Calculated properties

Formula & Case & Theory & Remark & Result \\
\hline
TiO$_{2}$:Zr (rutile, 4 Zr_Ti in 8 f.u.) & one special quasirandom structure, stress-free, monoclinic Cm & r2SCAN+rVV10 & not checked against measurements; its symmetry isn't settled & computed VBM–CBM gap 2.66 eV \\
Sb-doped layered hexagonal AlN (16.7% of cation sites, layers held flat) & fully relaxed Al$_{40}$Sb$_{8}$N$_{48}$ supercell, one special quasi-random structure & HSE06 on r2SCAN+rVV10 geometries & this method missed its lab check & computed VBM–CBM gap (counting any defect levels) 1.33 eV \\
wurtzite GaN with Zn on 4.17% of the cation sites and Ti on 4.17% of the cation sites & stress-free, one quasi-random Ga44Zn2Ti2N48 cell, uniform polarization reversal through the layered hexagonal structure & HSE06 on r2SCAN+rVV10 geometries & - & computed VBM–CBM gap (at the transition state) 2.78 eV \\
Hf$_{0.5}$Zr$_{0.5}$O$_{2}$ + 3.12 at.% In + 3.12 at.% Ta (cation basis), orthorhombic Pbca, antipolar & fully relaxed Hf$_{15}$Zr$_{15}$InTaO$_{64}$ supercell, one special quasi-random structure & HSE06 on r2SCAN+rVV10 geometries & not checked against measurements & computed VBM–CBM gap (counting any defect levels) 5.35 eV \\